DFT results

compound & system & functional & remark & length of the breaking H-H bond at the TS [Å] & magnitude of the TS imaginary frequency with the slab atoms held fixed [cm^-1] & q_ads(TS), net Bader charge [e] & zero-point vibrational energy correction to the forward reaction barrier [eV] \\
\hline
reaction H2* → 2 H* on I-precovered (6.0 nm⁻²), Al/Sc-terminated Al3Sc(111) & lateral cell area: 1.16 nm² & rev-vdW-DF2 & - & 1.01 & 767 & -0.63 & -0.01 \\
reaction H2* → 2 H* on Cl-precovered (7.7 nm⁻²), Al/Co-terminated CoAl(110) & lateral cell area: 0.91 nm² & rev-vdW-DF2 & the program warned about an electronic state & 0.97 & 1090 & -0.34 & -0.02 \\